Computed values

With r²SCAN+rVV10, we obtain for the band of the Si-O stretch of OH bonded to Si (one mode per cell) at the reacting site after the step O-H* + InMe3 → O-InMe2* + CH4 on α-cristobalite SiO₂(101) with a single-silanol density of 4.9 nm⁻² (supercell cross-section 1.6 nm²) (remark: not checked against measurements; the product may have lower forms) a surface-normal component of the infrared intensity per cell of 54 km/mol.